1. BaSc(PO4)2 [P-3m1]: r²SCAN volumetric mass density 3.45 g/cm³
2. HgBiSb [No. 12]: r²SCAN+rVV10 volumetric mass density 9.72 g/cm³